Calculated properties

| compound | case | method | remark | result |
|---|---|---|---|---|
| tetragonal P42/nmc phase of Hf0.5Zr0.5O2 with La (12.5% of cation sites) and Ti (6.25% of cation sites), charge-balanced by vacancies on 3.12% of the O sublattice | zero external stress, random alloy modelled by one Hf13Zr13La4Ti2O62 SQS | DFT (LDA) | the same calculation in r2SCAN+rVV10 missed its lab check; the tetragonal cell is distorted, and is tetragonal only on average | ΔE vs. Pca2_1 -40.4 meV per formula unit |
| (2×1) Si(001) with H termination everywhere else | band of the twist of BH2 bonded to Ge and Si (one mode per cell) at the reacting site after the step BH3(g) → BH2* + H* (at the two atoms of one dimer (bare Si and bare Ge)), computational cell 2.4 nm² in area | DFT-PBEsol | not checked against measurements; the product may have lower forms; rough, from few k-points | sum of the two in-plane components of the infrared intensity per cell 2.6 km/mol |
| interstitial O in a stack of monoclinic HfO2(010) between Mo(110) electrodes with 5.6 more O per nm² | separation of 1.3 Å from the electrode's top atomic plane facing interface 1, areal concentration 9.4×10¹³ cm⁻² | DFT-PBEsol | one site in one model; only its sign was checked against measurements | change in electron barrier height, ΔΦB,n (positive = higher EWF) 0.04 eV |
| La-P co-doped m-HfO2 (P21/c), 9.38 cat% La and 9.38 cat% P | zero external stress, random alloy modelled by one Hf26La3P3O64 SQS | DFT (LDA) | not checked against measurements | shortest pseudocubic lattice parameter 5.107 angstrom; bpc (apc ≤ bpc ≤ cpc) 5.168 angstrom; maximum pseudocubic lattice parameter 5.291 angstrom |